Crystal; Symmetry; Functional; Remark; Result
C16H20Cl2CuN4O10; P-1, triclinic; r²SCAN+rVV10; -; "elastic modulus c24 5.2 GPa; elastic modulus c25 4.5 GPa; elastic modulus c26 1.9 GPa; elastic modulus c34 1.2 GPa; elastic modulus c35 1.0 GPa; elastic modulus c36 -0.5 GPa"
CaAgBiSe3; P21/m, monoclinic; r²SCAN+rVV10; -; "number of 4d electrons per silver atom in filled states 9.8; occupied Ag 4d band centre relative to the VBM -3.90 eV; number of 6s electrons per bismuth atom in filled states 2.0; occupied Bi 6s band centre relative to the VBM -10.48 eV; number of 6p electrons per bismuth atom in filled states 2.3; number of 4p electrons per selenium atom in filled states 4.9"
CsCd2ScBr8; C2/m; r²SCAN+rVV10; -; occupied Br 4p band centre relative to the VBM -1.67 eV
LaCr4C4; I4/m, tetragonal; r²SCAN; metallic, and in good metals electrons carry most of the heat; "bulk-to-shear modulus ratio 1.89; longitudinal sound velocity 6.91 km/s; transverse sound velocity 3.84 km/s; average elastic wave velocity vm 4.28 km/s; Debye temperature θD 564 K; minimal lattice thermal conductivity (k_min) 1.6 W/m·K"